First-principles data

With a mean-field microkinetic model on rev-vdW-DF2 (worse than guessing on published processes), we obtain for thermal ALD of CoSi2 on Si-terminated CoSi2(111) from Co2(CO)8, then SiCl4, then H2 (doses: 10 Pa for 2 s then 100 Pa for 10 s then 100 Pa for 10 s, with 5 s purges) (remark: this model missed its lab check; growth from the precursor alone may be false; the model has no sink for the precursor's carbon, so any that stays limits growth; no growth of CoSi2, with solid SiC favoured; that may be false, as this functional puts deposition too far uphill) a net Co growth per cycle (100 °C) of 0.00 atoms/nm² and a net Si growth per cycle (100 °C) of 0.00 atoms/nm².